Computed values

With r²SCAN, we obtain for Sr2Th3Ge3C in P63/mcm a D_calc of 7.79 g cm⁻³, a cohesive energy per atom of 5.20 eV atom⁻¹ and a N(E_F) of 0.06 per eV per atom. Calculations on GeSi8C9 in P31m with r2SCAN+rVV10 yield a ΔH_f of -0.24 eV atom⁻¹. Calculations on the (001) surface plane of NiPtP4 (nickel platinum phosphide) in P21/c (slab: large) with the study of adsorption in HSE06 (starting from r2SCAN+rVV10's structures) yield a ΔE_ads(CO) at the HSE06 level of -0.49 eV. Calculations on Y4Si3 in I-43d with r²SCAN yield a ΔH_f of -0.83 eV atom⁻¹. With r2SCAN+U, we obtain for SrMo2(PO4)3 in P-1 a V/N of 13.7 Å3/atom. Calculations on the (112) surface plane of Y-Pd-Ag-Hg compound YPd4AgHg in I-4m2 with RPBE yield an E_ads(O) from RPBE of 0.47 eV. With r²SCAN, we obtain for the (210) surface plane of Zr-Pt-In compound Zr5Pt2In4 in Pnma a work function φ of 4.00 eV. With r²SCAN, we obtain for WNiP8 in P-31c a ΔH_f of -0.27 eV atom⁻¹.